Calculations on an extra Ti atom on the surface of free-standing puckered monolayer SnSe with HSE06 (remark: the same atoms are lower as another defect; such sites, shapes and spins missed their lab check) yield a height of the Ti atom above the sheet's outer atomic plane (charge +1) of 0.20 Å, a Bader charge of the Ti atom (charge +1) of 1.24 e, a net spin moment (charge 0) of 2 μB, a distance from the Ti atom to its nearest neighbour, Se (charge 0) of 2.53 Å, a height of the Ti atom above the sheet's outer atomic plane (charge 0) of 0.20 Å and a Bader charge of the Ti atom (charge 0) of 1.11 e.